DFT results

- Cs₂Na₂BaF₇ [C2/m]: HSE06 hybrid DFT theoretical band gap 1.00 eV
- EuScGe₂O₇ [C2]: HSE06 hybrid DFT theoretical band gap 3.46 eV
- Y6BSe3S2 [C2/m]: r2SCAN meta-GGA theoretical band gap 0.00 eV
- BiCu₆O₈ [Fm3̄m]: HSE06 hybrid DFT theoretical band gap 0.63 eV